## ε-AuSn2, crystal structure from r²SCAN, cell edges a, b, c in order of increasing length
r2SCAN with spin–orbit coupling + Boltzmann transport with a constant relaxation time results
remark: the same calculation in r2SCAN missed its lab check on Hall coefficients for a constant mean free path; the mean Hall coefficient's sign depends on the scattering that is assumed
ordinary weak-field Hall coefficient at 295 K (negative if electron-like) (field along a): 5.15 ×10⁻¹⁰ m³/C
ordinary weak-field Hall coefficient at 295 K (negative if electron-like) (field along b): -3.57 ×10⁻¹⁰ m³/C
ordinary weak-field Hall coefficient at 295 K (negative if electron-like) (field along c): -17.7 ×10⁻¹⁰ m³/C
ordinary weak-field Hall coefficient at 295 K (negative if electron-like) (averaged over directions): -5.38 ×10⁻¹⁰ m³/C